Calculated properties

[PBEsol] Sc-substituted Pbca Hf₀.₅Zr₀.₅O₂ (antipolar orthorhombic), Sc/(all cations) = 6.25%, compensating O vacancy site fraction = 1.56%, lattice-matched to the polar phase's (001) plane under -2% biaxial strain, own minimum-energy orientation, cation disorder from a single Hf₁₅Zr₁₅Sc₂O₆₃ SQS (remark: not checked against measurements): smallest pseudocubic lattice constant = 4.933 angstrom, intermediate-length cell edge in the pseudocubic setting = 5.128 angstrom, longest pseudocubic lattice constant = 5.237 angstrom
[r2SCAN+rVV10] tetragonal HfO₂ in P42/nmc with Al at 12.5% and Si at 6.25% of the cation sites and O vacancies at 3.12% of the O sites for charge neutrality, no applied stress, one SQS realization with cell contents Hf₂₆Al₄Si₂O₆₂ (remark: not checked against measurements; the tetragonal cell is distorted, and is tetragonal only on average): smallest pseudocubic lattice constant = 4.990 angstrom, intermediate-length cell edge in the pseudocubic setting = 5.009 angstrom, longest pseudocubic lattice constant = 5.182 angstrom
[r²SCAN] 12.5 cat.% Al-doped tetragonal (P42/nmc) HfO₂ with charge-compensating vacancies on 3.12% of the oxygen sites and the dopants filling consecutive cation planes perpendicular to the c axis of the polar phase, variable-cell relaxation to zero stress, Hf₂₈Al₄O₆₂ supercell (remark: not checked against measurements; the tetragonal cell is distorted, and is tetragonal only on average): smallest pseudocubic lattice constant = 5.027 angstrom, intermediate-length cell edge in the pseudocubic setting = 5.069 angstrom, longest pseudocubic lattice constant = 5.212 angstrom
[r²SCAN] Hf₀.₅Zr₀.₅O₂ in the tetragonal P42/nmc phase with 6.25% titanium substitution on the cation sublattice, lattice-matched to the polar phase's (111) plane under -2% biaxial strain, own minimum-energy orientation, cation disorder from a single Hf₁₅Zr₁₅Ti₂O₆₄ SQS (remark: not checked against measurements; the tetragonal cell is distorted, and is tetragonal only on average): smallest pseudocubic lattice constant = 5.093 angstrom, intermediate-length cell edge in the pseudocubic setting = 5.115 angstrom, longest pseudocubic lattice constant = 5.276 angstrom
[PBEsol] non-polar orthorhombic (Pbcn) HfO2 with Al on 12.5% of the cation sites and F on 6.25% of the anion sites, stress-free, one quasi-random Hf28Al4O60F4 cell (remark: not checked against measurements): smallest pseudocubic lattice constant = 4.865 angstrom, intermediate-length cell edge in the pseudocubic setting = 5.147 angstrom, longest pseudocubic lattice constant = 5.625 angstrom
[HSE06] tetragonal (P42/nmc) ZrO2 with N on 1.56% of the anion sites and F on 1.56% of the anion sites, variable-cell relaxation to zero stress, Zr₃₂O₆₂NF supercell (remark: not checked against measurements): smallest pseudocubic lattice constant = 5.080 angstrom, intermediate-length cell edge in the pseudocubic setting = 5.080 angstrom, longest pseudocubic lattice constant = 5.206 angstrom
[PBEsol] monoclinic (P21/c) ZrO2 with Si on 6.25% of the cation sites, clamped to the polar phase's (001) plane at -3% biaxial strain, in its own lowest orientation, one quasi-random Zr30Si2O64 cell (remark: not checked against measurements): smallest pseudocubic lattice constant = 4.887 angstrom, intermediate-length cell edge in the pseudocubic setting = 5.131 angstrom, longest pseudocubic lattice constant = 5.395 angstrom
[PBEsol] La-doped polar orthorhombic Hf₀.₅Zr₀.₅O₂ (Pca2₁) with La on 6.25% of cation sites and charge-compensating vacancies on 1.56% of O sites, lattice-matched to the polar phase's (001) plane under +1% biaxial strain, own minimum-energy orientation, cation disorder from a single Hf₁₅Zr₁₅La₂O₆₃ SQS (remark: not checked against measurements): smallest pseudocubic lattice constant = 5.038 angstrom, intermediate-length cell edge in the pseudocubic setting = 5.111 angstrom, longest pseudocubic lattice constant = 5.324 angstrom
[LDA] HfO₂ with the monoclinic P21/c structure, Sc acceptors on 6.25% of the cation sublattice, O-site vacancies (1.56%) providing charge compensation, lattice-matched to the polar phase's (111) plane under +2% biaxial strain, own minimum-energy orientation, cation disorder from a single Hf₃₀Sc₂O₆₃ SQS (remark: not checked against measurements): smallest pseudocubic lattice constant = 4.889 angstrom, intermediate-length cell edge in the pseudocubic setting = 5.047 angstrom, longest pseudocubic lattice constant = 5.254 angstrom
[r2SCAN+rVV10] tetragonal (P42/nmc) phase of Hf₀.₅Zr₀.₅O₂ doped with Mg on 3.12% of cation sites, with 1.56% of the O sites vacant for charge compensation, lattice-matched to the polar phase's (001) plane under -1% biaxial strain, own minimum-energy orientation, cation disorder from a single Zr₁₆Hf₁₅MgO₆₃ SQS (remark: not checked against measurements): smallest pseudocubic lattice constant = 4.988 angstrom, intermediate-length cell edge in the pseudocubic setting = 5.082 angstrom, longest pseudocubic lattice constant = 5.189 angstrom
[PBEsol] aluminum and tantalum co-doped ZrO₂, antipolar orthorhombic phase (Pbca), at 3.12% and 3.12% of cation sites, respectively, no applied stress, one SQS realization with cell contents Zr₃₀AlTaO₆₄ (remark: not checked against measurements): smallest pseudocubic lattice constant = 5.009 angstrom, intermediate-length cell edge in the pseudocubic setting = 5.058 angstrom, longest pseudocubic lattice constant = 5.228 angstrom
[LDA] tetragonal (P42/nmc) phase of ZrO₂ doped with Y on 6.25% of cation sites, with 1.56% of the O sites vacant for charge compensation, lattice-matched to the polar phase's (001) plane under +2% biaxial strain, own minimum-energy orientation, cation disorder from a single Zr₃₀Y₂O₆₃ SQS (remark: not checked against measurements; the tetragonal cell is distorted, and is tetragonal only on average): smallest pseudocubic lattice constant = 5.040 angstrom, intermediate-length cell edge in the pseudocubic setting = 5.132 angstrom, longest pseudocubic lattice constant = 5.325 angstrom
[r²SCAN] monoclinic (P21/c) HfO2 with Y on 6.25% of the cation sites and Nb on 6.25% of the cation sites, stress-free, one quasi-random Hf28Y2Nb2O64 cell (remark: not checked against measurements): smallest pseudocubic lattice constant = 5.124 angstrom, intermediate-length cell edge in the pseudocubic setting = 5.192 angstrom, longest pseudocubic lattice constant = 5.304 angstrom
[r2SCAN+rVV10] Ca-doped polar orthorhombic ZrO₂ (Pca2₁) with Ca on 3.12% of cation sites and charge-compensating vacancies on 1.56% of O sites, lattice-matched to the polar phase's (111) plane under +3% biaxial strain, own minimum-energy orientation, cation disorder from a single Zr₃₁CaO₆₃ SQS (remark: not checked against measurements): smallest pseudocubic lattice constant = 5.130 angstrom, intermediate-length cell edge in the pseudocubic setting = 5.144 angstrom, longest pseudocubic lattice constant = 5.333 angstrom
[LDA] antipolar orthorhombic (Pbca) ZrO2 with Gd on 12.5% of the cation sites, Ti on 6.25% of the cation sites and compensating vacancies on 3.12% of the O sites, stress-free, one quasi-random Zr26Gd4Ti2O62 cell (remark: not checked against measurements): smallest pseudocubic lattice constant = 5.030 angstrom, intermediate-length cell edge in the pseudocubic setting = 5.080 angstrom, longest pseudocubic lattice constant = 5.215 angstrom
[PBEsol] lanthanum and germanium co-doped monoclinic ZrO₂ (P21/c) on 12.5% and 6.25% of cation sites respectively, with 3.12% of O sites vacant for charge compensation, no applied stress, one SQS realization with cell contents Zr₂₆La₄Ge₂O₆₂ (remark: not checked against measurements): smallest pseudocubic lattice constant = 5.208 angstrom, intermediate-length cell edge in the pseudocubic setting = 5.244 angstrom, longest pseudocubic lattice constant = 5.311 angstrom